DFT results

| crystal | symmetry | case | method | remark | result |
|---|---|---|---|---|---|
| surface reaction RuCl(CO)(a) → RuCl(a) + CO(a) on Al-terminated RuAl(100) with C preadsorbed at 5.6 atoms nm⁻² | - | lateral cell area: 1.07 nm² | RPBE//rev-vdW-DF2 | the surface itself rearranges; the layer rearranges into a higher form than its reference, and a lower one may exist; the barrier may be too high, as the path starts above the reactants' lowest state; the barrier may be too low, as DFT didn't follow the whole path | forward barrier E_a,fwd, referenced to the adsorbed reactant 1.54 eV; E_TS − E(separately adsorbed products) 1.43 eV |
| θ-TaN(0001) with a full layer of NH in the next N sites and adsorbed HBr | - | coverage 1.12 per nm², reacted: split into Br (unbound) and H (on N), 1 Br-H bond opened | rev-vdW-DF2 | not checked against measurements; an idealized termination; other products may be lower | reactive chemisorption energy, gas-phase reference (negative = exothermic) -0.66 eV |
| LaTe2 | Pma2 | r²SCAN geometry, b < a < c setting | HSE06 + Boltzmann transport with a constant mean free path | not checked against measurements; without dispersion, so weakly bound layers or chains may lie too far apart; its Fermi surface is small, so slight doping could change this greatly | transverse orbital magnetoresistance Δρ/ρ at Bλ = 100 T nm (averaged over three axes) 8.4 %; transverse orbital magnetoresistance Δρ/ρ at Bλ = 1000 T nm (averaged over three axes) 230 %; longitudinal orbital magnetoresistance Δρ/ρ at Bℓ = 100 T nm, averaged over three axes 0.068 %; longitudinal orbital magnetoresistance Δρ/ρ at Bℓ = 1000 T nm, averaged over three axes 0.76 % |
| thermal ALD of PtSi on Si-terminated PtSi(011) (b < a < c setting) using sequential PtF6, Si2Cl6 and H2 pulses | - | doses: 10 Pa for 2 s then 100 Pa for 10 s then 100 Pa for 10 s, with 5 s purges | a mean-field microkinetic model on r2SCAN+rVV10//rev-vdW-DF2 (worse than guessing on published processes) | this model missed its lab check; saturation is unsure, as dense layers rebuild the surface; no growth of PtSi; that may be false, as this functional puts deposition too far uphill; a gap in growth may be false, as a full layer can jam in the model | net Pt atom uptake per ALD cycle at 300 °C 0.00 atoms/nm²; net Si atom uptake per ALD cycle at 300 °C 0.00 atoms/nm² |
| a free-standing (111) film of 5 cation layers cut from cubic P-43m ZrO2 | - | with 2 × (O replaced by NH) on each face per 45 Å² cell | r2SCAN+rVV10 | not checked against measurements | relative energy of the parent bulk polymorph, referenced to bulk monoclinic P21/c 88.4 meV per cation |
| Sc-doped antipolar orthorhombic Pbca ZrO2 with 6.25% Sc on the cation sites and 1.56% charge-compensating O vacancies on the O sites | - | on a (111) polar-phase template at 0% epitaxial strain, in its own energetically favored orientation, one Zr30Sc2O63 quasirandom configuration | DFT-LDA | not checked against measurements | shortest pseudocubic lattice parameter 4.990 angstrom; intermediate pseudo-cubic cell parameter 5.051 angstrom; longest cell edge in the pseudocubic setting 5.197 angstrom |
| tetragonal P42/nmc Hf0.5Zr0.5O2 with Ce substituting 6.25% of the cations | - | on a (001) polar-phase template at 0% epitaxial strain, in its own energetically favored orientation, one Hf15Zr15Ce2O64 quasirandom configuration | r2SCAN+rVV10 | this method missed its lab check | energy relative to the polar o-phase (Pca2_1) film 47.3 meV per formula unit |
| PtAl2 (100) | Fm-3m | fluorite-type structure, 17.7 Å slab, with a stepped cut in a cell of 4.17 × 8.34 Å, on one of the slab's two faces, for the Pt atom 0.42 Å below the outermost atom | r2SCAN meta-GGA | - | net Bader charge -2.58 e; shortest platinum-aluminum distance 2.398 angstrom |
| perovskite SrTiO3 with 4 Ba for Sr in 8 formula units | - | one quasi-random cell, (001) film at +3% biaxial strain, space group Ama2, pseudocubic axes a ≤ b | DFT-LDA | the same calculation in PBEsol on the r2SCAN+rVV10 structure missed its lab check; for one orientation of the dopants | ion-clamped dielectric constant in the a direction 5.56; optical dielectric constant along the b axis 5.56; optical dielectric constant along the c axis 6.13 |
| a-Ga2O3 | - | Ga atom (bonded to 5 O; 2.67 Å from the defect) at an O vacancy (charge +2; the missing O was bonded to 3 Ga; nearest metals Ga at 2.2 Å, Ga at 2.4 Å, Ga at 2.7 Å, Ga at 3.4 Å and Ga at 3.5 Å) | r2SCAN meta-GGA | such values missed their lab check; a learned potential made the glass | NQCC C_Q for Ga-71 19.0 MHz; EFG asymmetry parameter η 0.30 |
| ZnInGaO4 | R3m | vacancy on O's site, ordered model, (3 Ga + 1 Zn)-coordinated O site, neutral, 1e20 defects/cm³, averaged over directions | r2SCAN + T-matrix and Boltzmann transport | this method missed its lab check; the real, disordered material conducts heat much less well; a lower structure may have been missed; this charge state may not be the stable one | lattice thermal conductivity (LTC) at T = 200 K 34.7 W/(m K); lattice thermal conductivity (LTC) at T = 400 K 15.3 W/(m K); lattice thermal conductivity (LTC) at T = 600 K 9.99 W/(m K) |
| 4H-SiC | P63mc | nitrogen interstitial neighboring the nitrogen interstitial (N_i–N_i), 4H polytype, charge 0, C1 symmetry, local vibrational mode: the highest of 5 found about its light atoms, shared by the defect's N and N | r2SCAN meta-GGA | - | E_kin(atom)/E_kin(mode) for the defect N closer to its nearest C 0.59; modal KE fraction on the defect N with the larger d_min(N–C) 0.19; fractional contribution to the mode kinetic energy from a C neighbour 1.43 Å away from the N of the defect 0.10; fractional contribution to the mode kinetic energy from a Si neighbour 1.65 Å away from the N of the defect 0.05; fractional contribution to the mode kinetic energy from a C neighbour 1.46 Å away from the N of the defect 0.04; fractional contribution to the mode kinetic energy from a Si neighbour 1.66 Å away from the N of the defect 0.02 |
| C | Fd-3m | substitutional boron dopant neighboring the hydrogen interstitial (B_C–H_i), global-minimum configuration found for each charge state | HSE06 hybrid DFT | the pair may not be bound | relaxation volume in charge state -1 with the Fermi level at the valence band maximum 6.6 Å^3; defect relaxation volume in charge state -1 at E_F = E_CBM 5.8 Å^3; minimum dE_f/dε over defect orientations for biaxial tensile strain in the (001) plane, q = -1, E_F at the VBM -355 meV/%; upper bound over defect orientations of the formation energy change per unit tensile biaxial strain in the (001) plane, charge -1, Fermi level at VBM -317 meV/%; rate of change of the formation energy with uniaxial-stress tensile strain along [110], q = -1, Fermi energy at the valence band edge, lowest value over orientations -284 meV/%; formation energy change per unit tensile strain under [110] uniaxial stress, highest value over orientations, q = -1, E_F at the valence band maximum -64 meV/% |
| bixbyite In2O3 | Ia-3 | interstitial F, charge 0, spin 1/2, about C1 symmetry, nucleus: In with 6 O at 2.12 to 2.27 Å, 2.27 Å from the atom with the most spin | r2SCAN on HSE06 geometries | the isotropic part lacks core polarization | Fermi contact hyperfine parameter a of ¹¹⁵In -62.7 MHz; ¹¹⁵In dipolar hyperfine coupling T (A∥ = A_iso + 2T) -2.04 MHz |
| clean w-ZnO(10-10) | - | ligand transfer O* + NbCl5 → O-NbCl4* + Cl*, which hands Cl to a top Zn atom (originally bonded to 3 O), A = 1.34 nm² per surface cell | ωB97M-V//r2SCAN+rVV10 | not checked against measurements | ΔE_ads before reaction (negative if bound) -4.13 eV; energy of reaction, separated reactants to product -4.38 eV; reaction energy from the separated reactants to the product, at the best site found -4.36 eV |
| tetragonal rutile SnO2 | - | cobalt at the tin position (Co_Sn) | DD-RSH-CAM | - | closest cobalt–oxygen distance, charge state +3 1.77 angstrom; displacement of Co from the lattice site in charge state +3 0.52 angstrom; closest cobalt–oxygen distance, charge state +1 1.85 angstrom; displacement of Co from the lattice site in charge state +1 0.26 angstrom; closest cobalt–oxygen distance, charge state 0 1.95 angstrom; displacement of Co from the lattice site in charge state 0 0.12 angstrom |
| the aqueous cleavage of the Ge-N bond of Ge(OH)3-NHGeH3 (a cluster model of germanium oxynitride) by OH⁻ | - | 3 further explicit waters, etchant at 1 mol/L, associative path | ωB97M-V/SMD//B3LYP-D4 | this method missed its lab check; the change with temperature is unreliable | Δ‡G at 80 °C (greatest increase from the reactants or any preceding local minimum) 44.1 kJ mol⁻¹; lg(k/s⁻¹) per bond from Eyring theory at 80 °C and c(etchant) = 1 mol/L 6.4 |
| Al2O3/SiO2 (IL)/Si(001) | - | model's 7 O atoms bonded to one Al and one Si in the amorphous SiO2 on the channel's lower face in a stack | PBEsol on HSE06 geometries | atoms' shifts narrowly missed their lab check; one small model of the interface; includes this model's interface dipole | average initial-state O 1s BE shift vs. the mean BE inside a-SiO2 on the channel's top face -1.01 eV; lowest initial-state O 1s XPS shift from the average binding energy inside the amorphous SiO2 on the top side of the channel -1.35 eV; highest initial-state ΔE_B(O 1s) relative to the mean E_B inside the amorphous SiO2 layer on the upper side of the channel -0.54 eV |
| gas-phase reaction cyclo[CH2CH2CH2CH2CHCH] → cyclo[CH2CH2CH2CHCHCH] + H | - | - | rev-vdW-DF2//PBE0-D3(BJ) | not checked against measurements | reaction enthalpy at 298 K 338.8 kJ mol⁻¹ |
| initially bare W(110), after adsorbing 7.1 O per nm² | - | 0.85 nm² cell | r2SCAN+rVV10 | - | number of back bonds broken in the simulation cell 0.0 |
| dissociation of C7H5O3⁻ into H⁺ and C7H4O3²⁻ in water | - | ligand, in any protonation state: salicylate | ωB97M-V/SMD//B3LYP-D4 with 12 explicit outer waters | the method's mean absolute error on like measurements is 1.1 log units | pKa (25 °C) 11.8; standard Gibbs free energy change for the reaction at 25 °C 67.4 kJ mol⁻¹ |
| InF3(01-12) | - | reaction In* + 3 F* + 3 Zn(C2H5)2(g) → In vacancy + In(C2H5)3(g) + 3 ZnF(C2H5)(g) at a top In atom (originally bonded to 6 F), A = 1.17 nm² per surface cell | RPBE//r2SCAN+rVV10 | r2SCAN+rVV10 missed its lab check on which materials etch | ΔE_rxn per atom removed (overall reaction) 2.44 eV |
| wurtzite AlN | P63mc | vacancy of N, in its lowest form at each charge | r2SCAN meta-GGA | not checked against measurements | lowest principal value of the force dipole tensor at defect charge q = 0 (positive when it dilates the crystal) -3.7 eV; second-largest principal component of the elastic dipole tensor for charge state 0 (positive if the defect expands the lattice) -2.3 eV; largest eigenvalue of the defect force-dipole tensor at charge 0 (positive when the defect expands the lattice) 5.1 eV |
| gas-phase EI fragmentation pathway AsO(OH)2 + e⁻ → As(OH)2 + O⁺ + 2e⁻ | - | - | B2GP-PLYP-D3(BJ)//ωB97X-D3(BJ) | not checked against measurements | minimum energy thermochemically required for the reaction at 0 K 17.12 eV |
| amorphous In-Ga oxide (In:Ga = 1:2) | - | Ga atom (bonded to 4 O; to 5 O without the defect; 2.73 Å from the defect) at interstitial H (charge +1; as a hydroxyl; nearest metals Ga at 2.5 Å, Ga at 2.5 Å, Ga at 2.7 Å, Ga at 3.3 Å and Ga at 3.5 Å) | LAK on r2SCAN geometries | such values missed their lab check; a learned potential made the glass | NQCC C_Q for Ga-71 -21.3 MHz |
| CH3CO* → CH2CO* + H* on Mo(110) | - | - | harmonic transition-state theory on r2SCAN+rVV10//rev-vdW-DF2 | the same calculation in rev-vdW-DF2 missed its lab check on barriers | log10 k_f(200 °C) in s⁻¹ 9.0; log10 k_f(300 °C) in s⁻¹ 9.6; log10 k_f(400 °C) in s⁻¹ 10.0; log10 of the site-normalized backward rate constant in s⁻¹ at unit coverages, 300 °C 6.8 |
| splitting of RhCl(PF3)* into RhCl* and PF3* on the (111) face of rhodium with preadsorbed nitrogen at 6.0 × 10¹⁴ cm⁻² | - | lateral cell area: 1.01 nm² | optB88-vdW//rev-vdW-DF2 | this method puts whole depositions too far uphill; the layer rearranges into a lower form than its reference; the layer has a lower arrangement that the search missed | reaction energy with each species adsorbed separately -0.09 eV |
| c-BAs | - | indium at the boron position (In_B), neutral charge state | DFT (PBEsol) | from a small supercell, whose images affect the defect strongly | diagonal element of the isotropic on-site force-constant matrix of In 17.0 eV/Å² |
| Ba-alloyed RP Sr3Ti2O7 (2 Sr → Ba per 2 f.u.) | - | lowest arrangement found, stress-free, space group I4/mmm, the ideal Ruddlesden-Popper cell's axes a ≤ b | PBEsol on r2SCAN+rVV10 geometries | not checked against measurements | average BEC of Ti along a 7.05 e; mean Born effective charge Z*_bb of Ti 7.05 e; Born effective charge along c averaged over all Ti ions 5.72 e; average BEC of O along a -3.09 e; mean Born effective charge Z*_bb of O -3.09 e; Born effective charge along c averaged over all O ions -2.81 e |
| reaction Rh(acac)2* + H* → Rh(acac)* + Hacac* on Si-terminated MnP-type RhSi(011) (axes b < a < c) | - | Hacac: acetylacetone (enol), acac: acetylacetonate | rev-vdW-DF2 | - | Rh–O distance in the transition state, breaking bond 2.99 angstrom; TS O···H distance (bond formation) 1.28 angstrom; magnitude of the TS imaginary frequency with the slab atoms held fixed 911 cm⁻¹; q_ads(TS), net Bader charge -1.75 e; ZPE(TS) − ZPE(reactant state) -0.12 eV |
| an isolated pair of neutral Mn and Au atoms | - | lowest electronic state found, spin-unrestricted | scalar-relativistic r2SCAN | - | S² expectation value at an internuclear distance of 2.2 Å 12.02 |
| oxygen vacancy in TiN(001)/m-HfO2(010)/TiN(001) stack (+3.7 O/nm²) | - | in the m-HfO2 dielectric, 6.7 Å from the terminating plane of the electrode at interface 1, first shell of 3 Hf, density per area 9.4×10¹³ cm⁻² | HSE06 hybrid DFT | one site in one model; includes a wider rearrangement of the stack; a lone defect's would differ; not checked against measurements | E_form (E_F = electrode Fermi level, μ referenced to molecular O2) 5.69 eV; electrode scavenging energy for this O, substituting an interior N that is pushed to or towards the interface, negative if favorable 6.71 eV; gettering energy of this site's O at pre-existing N vacancies in the electrode (negative = favorable) 1.88 eV; ΔE for O transfer from this site to the nearest interface (negative = exothermic) 3.53 eV |